Within r²SCAN+U+rVV10, FeRe2O8 in C2/m is found to have a Bader partial charge averaged over Fe sites of 1.65 e, a Bader partial charge averaged over Re sites of 2.96 e and a Bader partial charge averaged over O sites of -0.95 e.

Within r²SCAN, CaLaMgGa in F-43m is found to have a real part of the dielectric function at 633 nm of -0.33 and an optical dielectric constant (imaginary part, 633 nm) of 30.